Computed values

With r2SCAN+rVV10, we obtain for BaEuMgAs2 in Cmc21 a states at the Fermi level per eV per atom of its element (Ba 5d) of 0.018, a states at the Fermi level per eV per atom of its element (Eu 5d) of 0.016, a states at the Fermi level per eV per atom of its element (Eu 4f) of 0.50, a states at the Fermi level per eV per atom of its element (As 4s) of 0.00 and a states at the Fermi level per eV per atom of its element (As 4p) of 0.012.
With r2SCAN, we obtain for Ag2 Ga1 Sc1 in F-43m a reflectance (450 nm) of 37 %, a reflectance (550 nm) of 48 %, a reflectance (633 nm) of 50 % and a reflectance (650 nm) of 52 %.
Calculations on Al7 Au2 Zr3 in R-3m with r2SCAN yield a unscreened plasma energy of free electrons of 3.24 eV, a least unscreened plasma energy over polarisations of 2.81 eV, a lowest plasmon of 16.13 eV, a sunlight absorbed by an opaque piece of 41 %, a daylight through a 10 nm film of 18 % and a width of hyperbolic range of 0.00 eV.
With r2SCAN, we obtain for Na2Cu2PuS4 in C2/m a band centre from the valence band top (filled shells, S 3p) of -3.19 eV.
With r2SCAN, we obtain for Pd9 Sn2 Te1 in P4/mmm a colour CIELAB (L*) of 84, a colour CIELAB (a*) of 0.00, a colour CIELAB (b*) of 1 and a colour CIELAB (C*) of 1.
With r2SCAN+rVV10, we obtain for Pu1 Sb1 in P4/mmm a colour CIELAB (L*) of 74, a colour CIELAB (a*) of 1, a colour CIELAB (b*) of 14 and a colour CIELAB (C*) of 14.
With r2SCAN, we obtain for Cs2 H4 Hg2 Pd1 in I4/mmm a mean Bader charge (Cs) of 0.81 e, a mean Bader charge (Pd) of -0.01 e, a mean Bader charge (Hg) of -0.11 e and a mean Bader charge (H) of -0.35 e.
Calculations on Mg1 O4 Sc1 V1 in C2/m with HSE06 yield a sizes of the largest moments within atomic spheres (V) of 1.56 μB.
With r2SCAN, we obtain for Al1 Ca1 H6 Li1 in P-31c an energy above hull of 10 meV/atom, a cohesive energy of 2.75 eV/atom and a density of 1.43 g/cm³.
With r2SCAN, we obtain for V12MoSi3 in Pmmm a field gradient Vzz (Mo) of 5.48 ×10²¹ V/m², a field gradient's asymmetry (Mo) of 0.49, a quadrupole coupling size (Mo) of 2.91 MHz and a highest NQR line (Mo) of 0.838 MHz.
With r2SCAN+U, we obtain for K6 O6 Pu1 in R-3 a field gradient Vzz (K) of -4.56 ×10²¹ V/m², a field gradient's asymmetry (K) of 0.95, a quadrupole coupling size (K) of 6.65 MHz, a highest NQR line (K) of 3.79 MHz, a field gradient Vzz (O) of 4.36 ×10²¹ V/m² and a field gradient's asymmetry (O) of 0.59.
Calculations on Ba3 Ge2 Mg1 O8 in P-3m1 with GW (G0W0@r2SCAN) yield a computed band gap of 6.76 eV.
With r2SCAN, we obtain for Gd1 I1 O4 W1 in C2/m a field gradient Vzz (Gd) of 7.66 ×10²¹ V/m², a field gradient's asymmetry (Gd) of 0.34, a quadrupole coupling size (Gd) of 235 MHz, a highest NQR line (Gd) of 120 MHz, a field gradient Vzz (W) of 18.8 ×10²¹ V/m² and a field gradient's asymmetry (W) of 0.35.
With r2SCAN, we obtain for FeRhSe4 in P21/c a mean Bader charge (Fe) of 0.86 e, a mean Bader charge (Rh) of 0.30 e and a mean Bader charge (Se) of -0.29 e.
Calculations on NaBC6H3F5 in P2_1 with r2SCAN+rVV10 yield a nearest neighbours (B–H) of 1.22 Å, a nearest neighbours (C–F) of 1.33 Å, a nearest neighbours (C–C) of 1.38 Å and a nearest neighbours (Na–H) of 2.28 Å.
With r2SCAN shifted to the HSE06 gap, we obtain for Np2 Pu1 S6 in Immm a computed onset above band gap of 0.31 eV, an onset of direct absorption at 10 per μm of 1.86 eV, a direct absorption at 589 nm of 13 per μm and an efficiency of an ideal solar cell 0.5 μm thick by direct absorption of 23.2 %.